## low-cristobalite SiO2(101) with 4.9 single silanol groups per square nanometre, reaction O-Fe(iPr-amd)* + NH3 → O-Fe(NH2)* + HiPr-amd (co-reactant's ligand exchange; following O-H* + Fe(iPr-amd)2 → O-Fe(iPr-amd)* + HiPr-amd; the grafted Fe is bonded to one O and one OH of the surface; iPr-amd = N,N'-diisopropylacetamidinato), lateral cell area of 1.63 nm²
r2SCAN+rVV10 results
remark: not checked against measurements
adsorption energy before reaction (negative if bound): -0.93 eV
energy of the separated products relative to the separated reactants: 1.08 eV
energy of the separated products relative to the separated reactants, at the best site found: 0.78 eV
pre-desorption reaction energy, from separated reactants to adsorbed products: -0.33 eV
desorption energy of the volatile product: 1.41 eV

## H-terminated Si(100)-(2×1) with one H per dimer atom, reaction Si-H* + Zr(NEtMe)4 → Si-Zr(NEtMe)3* + HNEtMe (ligand exchange on a hydrogen-ended surface), lateral cell size 1.18 nm²
r2SCAN+rVV10 results
remark: not checked against measurements
reactant adsorption energy (negative if bound): -0.83 eV
reaction energy with reactants and products at infinite separation: -0.27 eV
E(separated products) − E(separated reactants) at the best site found: -0.35 eV
pre-desorption reaction energy E_rxn (vs. separated reactants): -0.64 eV
energy of desorption of the volatile reaction product: 0.37 eV